crystal, symmetry, case, measured, theory, remark, result
hexagonal WTiC2, P-6m2, at the lattice parameters of WMoC2, -, DFT-r2SCAN, -, ρλ perpendicular to the c-axis 11.76 10⁻¹⁶ Ω m²; ρλ along the c-axis 11.23 10⁻¹⁶ Ω m²
B1 PbSe, -, -, zone-centre TO phonon = 44 cm⁻¹ (300 K), DFT-PBEsol, without LO-TO splitting, top zone-centre optical mode 53 cm-1